Computed values

## As dangling bond (backed by two Ga and one Al) with Se in place of the As near the interface of Al2O3 on As-terminated GaAs(001), within GaAs at 1.0 Å from interface 2, formed by Al2O3 and the lower GaAs(001) surface terminated by arsenic
HSE06 hybrid DFT results
remark: one site in one model; shallow levels aren't counted
thermodynamically stable charge state for all Fermi levels in the GaAs gap: 0.00 e